Calculated properties

Ca2TiSiO6 [Fm-3m]
functional: r2SCAN with independent particles and G0W0's gap, at long wavelengths
static birefringence Δn (IPA): 0.000
static refractive index in the independent-particle approximation: 2.02

Ba3GeS5 [Pnma]
functional: r2SCAN+rVV10 with independent particles and HSE06's gap, at long wavelengths
static birefringence Δn (IPA): 0.036
static refractive index in the independent-particle approximation: 2.23

InSn8 [#74]
functional: r2SCAN+rVV10 with independent particles and HSE06's gap, at long wavelengths
static birefringence Δn (IPA): 0.137
static refractive index in the independent-particle approximation: 4.22

ScInOBr2 [Cmcm]
functional: r2SCAN+rVV10 with independent particles and HSE06's gap, at long wavelengths
static birefringence Δn (IPA): 0.070
static refractive index in the independent-particle approximation: 2.22